Simulation summary

When the AlF$_3$ adsorbate on Mo(321) is calculated with rev-vdW-DF2 (remark: this method missed its lab check), the adsorption energy, with more negative values meaning stronger binding is -2.65 eV and the formation energy relative to Al(s), HF(g) and H$_2$(g) is -6.37 eV.

We ran HSE06-D3//r²SCAN+rVV10 on CF$_2$ on hydroxylated monoclinic ZrO$_2$(-111) with 4.5 bridging OH per nm² (molecularly adsorbed at 0.75 per nm²) (remark: not checked against measurements; at best metastable, as a reacted form is lower in r2SCAN+rVV10) and found that its E$_{ad}$ (negative values indicate attraction to the surface) is -1.75 eV.

We ran rev-vdW-DF2 on adsorbed SiCl$_3$I on the silicon-terminated (210) surface of TiSi (indexed with b < c < a) (remark: this method missed its lab check) and found that its adsorption energy, with more negative values meaning stronger binding is -0.85 eV and its formation energy ΔE$_f$ with respect to gaseous HCl, SiH$_4$, HI and H$_2$ is -3.84 eV.

We ran rev-vdW-DF2//r²SCAN+rVV10 on CF$_3$(ads) on surface-fluorinated α-phase Al$_2$O$_3$(0001) with 15.3 bridging F per 100 Å² (molecularly adsorbed at 0.73 per nm²) (remark: not checked against measurements) and found that its E$_{ad}$ (negative values indicate attraction to the surface) is -0.14 eV.

When SiH2(NMe2)2 adsorbed on α-cristobalite SiO2(101) with 4.9 single silanols per nm² (molecularly adsorbed at 0.61 per nm²) is calculated with ωB97M-V//r²SCAN+rVV10 (remark: the same calculation in r2SCAN+rVV10 missed its lab check), the E$_{ad}$ (negative values indicate attraction to the surface) is -0.92 eV.

We ran rev-vdW-DF2 on PH$_3$ on an otherwise clean Ru(0001) surface (molecularly adsorbed at 0.99 per nm²) (remark: the same calculation in r2SCAN+rVV10 missed its lab check; at best metastable, as a reacted form is lower in r2SCAN+rVV10) and found that its E$_{ad}$ (negative values indicate attraction to the surface) is -1.64 eV.

We ran RPA@PBEsol//r²SCAN+rVV10 on AlMe2Cl adsorbed on Si(100)-(2×1), with one OH and one H on each dimer, and every OH on the same side of the row (molecularly adsorbed at 0.85 per nm²) (remark: not checked against measurements; counts from the monomer, though the vapour can be largely dimers) and found that its E$_{ad}$ (negative values indicate attraction to the surface) is -1.42 eV.

We ran r²SCAN+rVV10 on InMe3 adsorbed on fluorinated bixbyite In2O3(111), with 3.4 bridging F per nm² (molecularly adsorbed at 0.56 per nm²) (remark: not checked against measurements; partly dissociated, with a bond stretched by over 18%; at best metastable, as a reacted form is lower in r2SCAN+rVV10; a bond of the surface opens) and found that its E$_{ad}$ (negative values indicate attraction to the surface) is -1.34 eV.

When RuO$_4$ on the monoclinic HfO$_2$(-111) facet, hydroxylated with 2.3 terminal and 2.3 bridging OH per nm² and carrying 2.3 H$_2$O per nm² (molecularly adsorbed at 0.76 per nm²) is calculated with r²SCAN+rVV10 (remark: not checked against measurements; a bond of the surface opens), the E$_{ad}$ (negative values indicate attraction to the surface) is -1.01 eV.

We ran r²SCAN+rVV10//rev-vdW-DF2 on CH3C(CH2)NCCH2 adsorbed on Si-terminated CoSi2(111) (remark: the same calculation in rev-vdW-DF2 missed its lab check) and found that its adsorption energy, with more negative values meaning stronger binding is -2.73 eV and its formation energy E$_f$ with respect to gaseous CH$_4$, NH$_3$ and H$_2$ is 5.64 eV.

When SiH$_4$ adsorbed on single-layer WSe$_2$ without a substrate (molecularly adsorbed at 0.66 per nm²) is calculated with HSE06-D3//r²SCAN+rVV10 (remark: not checked against measurements), the E$_{ad}$ (negative values indicate attraction to the surface) is -0.33 eV.

When the TiCl$_4$/anatase TiO$_2$(101) adsorption system with a bare substrate (molecularly adsorbed at 0.86 per nm²) is calculated with RPA+rSE@PBEsol//r²SCAN+rVV10 (remark: not checked against measurements), the E$_{ad}$ (negative values indicate attraction to the surface) is -2.50 eV.

When adsorbed AlH(CH$_3$)Cl on Al/Sc-terminated Al$_3$Sc(111) is calculated with optB88-vdW//rev-vdW-DF2 (remark: the same calculation in rev-vdW-DF2 missed its lab check; some starts fell apart, so it may be short-lived), the adsorption energy, with more negative values meaning stronger binding is -1.71 eV and the energy of formation from Al(s), CH$_4$(g), HCl(g) and H$_2$(g) is -1.95 eV.

We ran rev-vdW-DF2//r²SCAN+rVV10 on CH$_3$F adsorbate on a bare germanium (100) substrate, p(2×2) buckled-dimer surface (molecularly adsorbed at 0.78 per nm²) (remark: the same calculation in r2SCAN+rVV10 missed its lab check) and found that its E$_{ad}$ (negative values indicate attraction to the surface) is -0.31 eV.

We ran optB88-vdW//rev-vdW-DF2 on Si-precovered Ir(211) (16.4 Si per nm²) with adsorbed SiF$_4$ (1.09 nm² surface supercell) (remark: the same calculation in rev-vdW-DF2 missed its lab check on clean surfaces; the surface itself rearranges; the layer rearranges into a lower form than its reference; the layer is metastable) and found that its adsorption energy, with more negative values meaning stronger binding is -0.57 eV and its change in adsorbate binding energy from the clean surface (positive = weakened, negative = strengthened) is -0.24 eV.

We ran RPBE//rev-vdW-DF2 on AlH(CH3)Cl adsorbed on Al-terminated RuAl(100) (remark: the same calculation in rev-vdW-DF2 missed its lab check) and found that its adsorption energy, with more negative values meaning stronger binding is -1.61 eV and its energy of formation from Al(s), CH$_4$(g), HCl(g) and H$_2$(g) is -1.60 eV.

When NH$_2$ on an otherwise clean Cu(111) surface (molecularly adsorbed at 1.14 per nm²) is calculated with RPBE (remark: the same calculation in r2SCAN+rVV10 missed its lab check), the E$_{ad}$ (negative values indicate attraction to the surface) is -1.98 eV.

When Si$_{0.5}$Ge$_{0.5}$(100)-(2×1) with H-capped dimers (one H per dimer atom) and adsorbed H$_2$S (molecularly adsorbed at 0.82 per nm²) is calculated with ωB97M-V//r²SCAN+rVV10 (remark: not checked against measurements; one random arrangement of the alloy), the E$_{ad}$ (negative values indicate attraction to the surface) is -0.27 eV.

When TiI4 adsorbed on N/Ti-terminated TiN(100) is calculated with RPBE//rev-vdW-DF2 (remark: the same calculation in rev-vdW-DF2 missed its lab check; an adsorbed state has a lower form, perhaps behind a barrier), the adsorption energy, with more negative values meaning stronger binding is -0.71 eV and the formation energy relative to Ti(s), HI(g) and H$_2$(g) is -5.08 eV.

When NH$_3$ on the clean SrO-terminated tetragonal SrTiO$_3$(001) surface (molecularly adsorbed at 0.83 per nm²) is calculated with r²SCAN+rVV10 (remark: the real surface's reconstruction is left out), the E$_{ad}$ (negative values indicate attraction to the surface) is -0.74 eV.

When SiCl4 adsorbed on 4H-SiC(000-1), with one H on each top C atom (coverage 1.02 per nm², intact) is calculated with RPBE-D3//r²SCAN+rVV10 (remark: not checked against measurements), the E$_{ad}$ (negative values indicate attraction to the surface) is -0.40 eV.

When Al(CH$_3$)Cl$_2$ adsorbed on an aluminum-terminated γ-TiAl(110) slab is calculated with rev-vdW-DF2 (remark: this method missed its lab check), the adsorption energy, with more negative values meaning stronger binding is -1.73 eV and the energy of formation from Al(s), CH$_4$(g), HCl(g) and H$_2$(g) is -3.26 eV.

When SiH(NMe2)3 adsorbed on bare cubic TaN(100), distorted (molecularly adsorbed at 0.65 per nm²) is calculated with rev-vdW-DF2 (remark: the same calculation in r2SCAN+rVV10 missed its lab check; the thin slab distorts; the surface is metastable, as it has a lower form), the E$_{ad}$ (negative values indicate attraction to the surface) is -2.09 eV.

We ran RPBE//rev-vdW-DF2 on cyclic CH$_2$CH$_2$CH$_2$CH$_2$CH$_2$CH$_2$CH$_2$CH$_2$ adsorbed on the Rh(211) surface (remark: the same calculation in rev-vdW-DF2 missed its lab check) and found that its adsorption energy, with more negative values meaning stronger binding is 0.45 eV and its E$_{form}$ using CH$_4$ gas and H$_2$ gas as references is 7.25 eV.

We ran r²SCAN+rVV10 on NH$_3$ on the hydrogen-terminated diamond (111) surface (one H per top-layer C atom) (molecularly adsorbed at 1.14 per nm²) (remark: not checked against measurements) and found that its E$_{ad}$ (negative values indicate attraction to the surface) is -0.14 eV.

When trisilylamine adsorbed on hydroxylated rutile SnO2(110), with 4.7 terminal OH and 4.7 bridging OH per nm² (molecularly adsorbed at 0.78 per nm²) is calculated with rev-vdW-DF2//r²SCAN+rVV10 (remark: not checked against measurements; depends on the slab's thickness; at best metastable, as a reacted form is lower in r2SCAN+rVV10), the E$_{ad}$ (negative values indicate attraction to the surface) is -0.44 eV.

When CH$_2$ on an otherwise clean Co(0001) surface (molecularly adsorbed at 1.19 per nm²) is calculated with vdW-DF2 (remark: the same calculation in r2SCAN+rVV10 missed its lab check), the E$_{ad}$ (negative values indicate attraction to the surface) is -3.37 eV.

When HNMe2 adsorbed on bare bixbyite Y2O3(111) (coverage 0.52 per nm², intact) is calculated with HSE06-D3//r²SCAN+rVV10, the E$_{ad}$ (negative values indicate attraction to the surface) is -1.30 eV.

We ran optB88-vdW//rev-vdW-DF2 on adsorbed CH$_3$CN on Al/Co-terminated CoAl(110) (remark: the same calculation in rev-vdW-DF2 missed its lab check) and found that its adsorption energy, with more negative values meaning stronger binding is -2.06 eV and its formation energy E$_f$ with respect to gaseous CH$_4$, NH$_3$ and H$_2$ is 1.23 eV.

When HfCl$_4$ on a-Si$_3$N$_4$ with 4.3 F and 4.3 NH per nm² (molecularly adsorbed at 0.86 per nm²) is calculated with rev-vdW-DF2//r²SCAN+rVV10 (remark: not checked against measurements; one small patch, and a learned potential made the glass; the surface is metastable, as it has a lower form), the E$_{ad}$ (negative values indicate attraction to the surface) is -0.80 eV.

When SiH3(NMe2) adsorbed on a free monolayer of MoS2, with one top S in 16 missing (molecularly adsorbed at 0.72 per nm²) is calculated with RPBE-D3//r²SCAN+rVV10 (remark: not checked against measurements), the E$_{ad}$ (negative values indicate attraction to the surface) is -0.51 eV.

When HNMe2 adsorbed on W(110), with half a layer of O in threefold hollows (2×1) (molecularly adsorbed at 0.88 per nm²) is calculated with rev-vdW-DF2 (remark: not checked against measurements), the E$_{ad}$ (negative values indicate attraction to the surface) is -1.25 eV.